Computed values

| Formula | System | Theory | Remark | Result |
|---|---|---|---|---|
| single-layer NbOCl$_{2}$ with the NbOI$_{2}$-type structure | biaxial strain ε = +4%, relaxation started from a polar configuration | r²SCAN+rVV10 | not checked against measurements | lattice constant along the metal-oxygen chain axis 4.020 Å; lattice constant along the halogen-bridged axis 6.947 Å; distance between the top and bottom atomic planes 3.83 Å; metal dimerization (long minus short metal-metal distance across the halogen bridges) 0.918 Å; 2D polarization (in-plane) 228 pC/m; cation effective charge over the full polar displacement 8.5 e |
| an NbOI2-type monolayer of NbOBr2 | at -2% strain along the halogen-bridged axis with the other axis held, relaxed from a polar start | LDA | not checked against measurements; it has no polar well | lattice constant along the metal-oxygen chain axis 3.814 Å; lattice constant along the halogen-bridged axis 6.765 Å; distance between the top and bottom atomic planes 4.17 Å; metal dimerization (long minus short metal-metal distance across the halogen bridges) 0.885 Å; 2D stress along the metal-oxygen chain axis (positive if tensile) -0.05 N/m; 2D stress along the halogen-bridged axis (positive if tensile) -1.40 N/m |
| monolayer NbOI$_{2}$ in the NbOI$_{2}$-type structure | biaxial strain ε = -4%, relaxation started from a polar configuration | GGA-PBEsol | not checked against measurements; it has no polar well | lattice constant along the metal-oxygen chain axis 3.705 Å; lattice constant along the halogen-bridged axis 7.168 Å; distance between the top and bottom atomic planes 4.61 Å; metal dimerization (long minus short metal-metal distance across the halogen bridges) 1.151 Å; 2D stress along the metal-oxygen chain axis (positive if tensile) -9.63 N/m; 2D stress along the halogen-bridged axis (positive if tensile) -3.12 N/m |